Simulation summary

Si2Cl6 adsorbed on Si-terminated C54-TiSi2(111) precovered with 5.1 I per nm² (1.36 nm² cell) was studied in RPBE//rev-vdW-DF2 (remark: the same calculation in rev-vdW-DF2 missed its lab check on clean surfaces), where its binding energy to the surface (negative if bound) equals 0.45 eV and its E_ads − E_ads(clean surface), positive if weaker equals 0.07 eV.
atomic I adsorbed on Ru(0001) precovered with 1.3 dmbd per nm² (1.59 nm² cell, dmbd: 2,3-dimethylbutadiene) was studied in rev-vdW-DF2 (remark: this method missed its lab check on clean surfaces), where its binding energy to the surface (negative if bound) equals -3.59 eV.
EtSH adsorbed on AlN(10-10), with one OH on each top Al and one H on each top N (molecular adsorption, coverage 1.08 nm⁻²) was studied in ωB97M-V//r2SCAN+rVV10 (remark: not checked against measurements; the surface is metastable, as it has a lower form), where its ΔE_ads (negative means binding) equals -0.43 eV.
Rh(EtCp)(cod) adsorbed on Rh(111) precovered with 7.6 O per nm² (1.57 nm² cell, cod: 1,5-cyclooctadiene) was studied in optB88-vdW//rev-vdW-DF2 (remark: the same calculation in rev-vdW-DF2 missed its lab check on clean surfaces; includes a transfer of charge that depends on the cell, and is probably overstated; the layer has a lower arrangement that the search missed; the search may have missed a lower arrangement of the layer), where its binding energy to the surface (negative if bound) equals -1.66 eV.
CH4/fluorinated hexagonal La2O3(0001), 15.0 nm⁻² F (molecular adsorption, coverage 0.83 nm⁻²) was studied in rev-vdW-DF2//r2SCAN+rVV10 (remark: not checked against measurements; one of several forms of this termination; the surface is metastable, as it has a lower form), where its ΔE_ads (negative means binding) equals -0.16 eV.
the CH3 adsorbate on a NiAl(110) slab with Al/Ni termination and 3.7 preadsorbed C5H5 per nm² (supercell area of 1.64 nm²) was studied in RPBE//rev-vdW-DF2 (remark: the same calculation in rev-vdW-DF2 missed its lab check on clean surfaces), where its binding energy to the surface (negative if bound) equals -1.01 eV.
Within rev-vdW-DF2, the clean Nb(110) surface with adsorbed CH3CO2H (molecular adsorption, coverage 0.81 nm⁻²) (remark: the same calculation in r2SCAN+rVV10 missed its lab check; at best metastable, as a reacted form is lower in r2SCAN+rVV10) is found to have a ΔE_ads (negative means binding) of -2.08 eV.
Within HSE06-D3//r2SCAN+rVV10, AlEt3 adsorbed on α-cristobalite SiO2(101) with 4.9 F per nm² (molecular adsorption, coverage 0.61 nm⁻²) (remark: not checked against measurements; counts from the monomer, though the vapour can be largely dimers) is found to have a ΔE_ads (negative means binding) of -0.71 eV.
chlorine adatom on Si-terminated Mo3Si(110) bearing 14.8 preadsorbed Si atoms per square nanometre (supercell area of 1.35 nm²) was studied in rev-vdW-DF2 (remark: this method missed its lab check on clean surfaces; the surface itself rearranges; the layer rearranges into a higher form than its reference, and a lower one may exist; the layer has a lower arrangement that the search missed), where its binding energy to the surface (negative if bound) equals -3.43 eV and its E_ads − E_ads(clean surface), positive if weaker equals -0.08 eV.
Cp2Mg on the clean Al(111) surface (molecular adsorption, coverage 0.91 nm⁻²) was studied in r2SCAN+rVV10 (remark: this method missed its lab check), where its ΔE_ads (negative means binding) equals -0.56 eV.
CO adsorbed on hydroxylated α-Al2O3(0001), with 5.1 terminal OH and 5.1 bridging OH per nm² (molecular adsorption, coverage 0.73 nm⁻²) was studied in RPBE-D3//r2SCAN+rVV10 (remark: not checked against measurements), where its ΔE_ads (negative means binding) equals -0.25 eV.
Within rev-vdW-DF2, H2O adsorbed on Ir(211) precovered with 1.6 acac per nm² (1.82 nm² cell, acac: acetylacetonate) (remark: this method missed its lab check on clean surfaces; the layer rearranges into a lower form than its reference; the search may have missed a lower arrangement of the layer) is found to have a binding energy to the surface (negative if bound) of -0.82 eV.
H2 adsorbed on Si-terminated PtSi(011) (axes b < a < c) precovered with 5.1 CH3 per nm² (supercell area of 1.58 nm²) was studied in RPBE//rev-vdW-DF2 (remark: the same calculation in rev-vdW-DF2 missed its lab check on clean surfaces), where its binding energy to the surface (negative if bound) equals 0.02 eV.
Within rev-vdW-DF2, MeOH adsorbed on bare tetragonal W2N(001), of the β-Mo2N type (molecular adsorption, coverage 0.68 nm⁻²) (remark: the same calculation in r2SCAN+rVV10 missed its lab check; the surface is metastable, as it has a lower form) is found to have a ΔE_ads (negative means binding) of -1.12 eV.
Within r2SCAN+rVV10//rev-vdW-DF2, Al(CH3)2I on η2-CuAl(001) with mixed Al/Cu termination (cell axes ordered b < c < a) (remark: the same calculation in rev-vdW-DF2 missed its lab check) is found to have a binding energy to the surface (negative if bound) of -1.89 eV and a formation energy relative to Al(s), CH4(g), HI(g) and H2(g) of -1.56 eV.
W(CO)6 adsorbed on a free monolayer of MoS2, with one top S in 16 missing (coverage 0.72 per nm², intact) was studied in rev-vdW-DF2//r2SCAN+rVV10 (remark: not checked against measurements; at best metastable, as a reacted form is lower in r2SCAN+rVV10), where its ΔE_ads (negative means binding) equals -0.40 eV.